DFT results

| formula | space group | system | functional | remark | result |
|---|---|---|---|---|---|
| (101)-oriented alpha-cristobalite SiO₂ with 4.9 Q3 Si-OH surface sites per nm² | - | band of the O-H stretch of OH bonded to Si (mixed with the O-H stretch of weakly hydrogen-bonded OH bonded to Si; the lower in wavenumber of 2 such; one mode per cell) at the reacting site before the step La-O-H* + HfCl4 → La-O-HfCl3* + HCl (earlier: LaCp3 binds at O-H and loses Cp as CpH, then H2O replaces the grafted group's Cp with OH, releasing CpH (twice)), 1.6 nm² supercell | rev-vdW-DF2 | such values missed their lab check in r2SCAN+rVV10; other bonds also changed, which the equation doesn't show | harmonic wavenumber 3630 cm-1 |
| α-Al2O3 | R-3c | C on O's site next to Ga on Al's site, charge 0, C1 symmetry, local vibrational mode: the only one | r2SCAN | its lab check passed, but had no case like this; may lie within the host's longitudinal optical band | harmonic wavenumber 912 cm-1; harmonic wavenumber (¹³C in place of ¹²C at the defect's C) 886 cm-1 |
| HfZrO₄ | Pc | defect pair of Sr substituting for Hf and N substituting for O, polar orthorhombic phase, Hf and Zr in alternate (001) planes, charge -1, at a 4-fold site of O, C1 symmetry, local vibrational mode: the only one, mainly a stretch of O-N | r2SCAN | its lab check passed, but had no case like this; may lie within the host's longitudinal optical band | harmonic wavenumber 807 cm-1; harmonic wavenumber (¹⁵N in place of ¹⁴N at the defect's N) 796 cm-1 |
| Si(100)-2×1 saturated with one OH and one H per dimer (OH groups aligned on one side of the row) | - | band of the symmetric Hf-Cl stretch of Cl bonded to Hf (mixed with the motion of the slab's own bonds; one mode per cell) at the reacting site after the step O-H* + O-HfCl3* → (O)2HfCl2* + HCl (earlier: HfCl4 binds at O-H and loses Cl as HCl), 1.2 nm² supercell | PBEsol | the product may have lower forms; less sure, as it couples to atoms that were held | harmonic wavenumber 370 cm-1 |
| clean Ru(0001) surface | - | band of the umbrella of CH3 bonded to N (mixed with the antisymmetric deformation of CH3 bonded to N; 7 modes per cell) at the reacting site after the step Ti(NMe2)4 → Ti(NMe2)3* + NMe2*, 1.0 nm² supercell | PBEsol | such values missed their lab check in r2SCAN+rVV10; the product may have lower forms | harmonic wavenumber (intensity-weighted mean) 1361 cm-1 |
| Mo(110), with half a layer of O in threefold hollows (2×1) | - | band of the torsion of CH3 bonded to N (one mode per cell) at the reacting site after the step SiMe3(NMe2) → SiMe3* + NMe2*, 1.1 nm² cell | rev-vdW-DF2 | such values missed their lab check in r2SCAN+rVV10; the product may have lower forms | harmonic wavenumber 318 cm-1 |
| wurtzite GaN | - | defect pair of Si substituting for Ga and Fe substituting for Ga, charge 0, C1 symmetry, local vibrational mode: the 3rd highest of 8, mainly a stretch of N-Si | PBEsol at r2SCAN's lattice | may lie within the host's longitudinal optical band | harmonic wavenumber 742 cm-1 |
| HfO2 | Pca21 | La on Hf's site next to N on O's site, charge +1, at a 3-fold site of O, C1 symmetry, local vibrational mode: the only one, mainly a stretch of O-N | HSE06 at r2SCAN's lattice | its lab check passed, but had no case like this | harmonic wavenumber 1090 cm-1 |
| β-Si₃N₄(0001) with NH₂ and NH coverages of 6.0 and 6.0 nm⁻² | - | band of the scissor of NH2 bonded to Hf and Si (3 modes per cell) at the reacting site after the step N-HfCl3* + N2H4 → N-HfCl2(NHNH2)* + HCl (earlier: HfCl4 binds at N-H and loses Cl as HCl), 1.5 nm² supercell | PBEsol | such values missed their lab check in r2SCAN+rVV10; the product may have lower forms | harmonic wavenumber (intensity-weighted mean) 1493 cm-1 |
| amorphous InGaZnO₄ surface with 6.9 OH groups per nm² | - | band of the umbrella of CH3 bonded to C (2 modes per cell) at the reacting site before the step O-AlMe(OiPr)* + H2O → O-Al(OH)(OiPr)* + CH4 (earlier: AlMe2(OiPr) monomer binds at O-H and loses Me as CH4), 1.2 nm² supercell | rev-vdW-DF2 | such values missed their lab check in r2SCAN+rVV10; one small patch, and a learned potential made the glass | harmonic wavenumber (intensity-weighted mean) 1354 cm-1 |
| Ge-I | - | defect pair of S on a lattice site and C on a lattice site, at the measured lattice, charge 0, C3v symmetry, local vibrational mode: the highest of 2, 2-fold degenerate | PBEsol | - | harmonic wavenumber (64-site cell, one k-point) 678 cm-1 |
| wurtzite AlN | - | defect pair of Y substituting for Al and B substituting for Al, charge +1, Cs symmetry, local vibrational mode: the highest of 2, mainly a stretch of N-B | PBEsol at r2SCAN's lattice | - | harmonic wavenumber 1091 cm-1 |
| tetragonal GeO₂ | - | defect pair of N substituting for O and As substituting for Ge, charge 0, Cs symmetry, local vibrational mode: the only one | PBEsol at r2SCAN's lattice | its lab check passed, but had no case like this | harmonic wavenumber 952 cm-1 |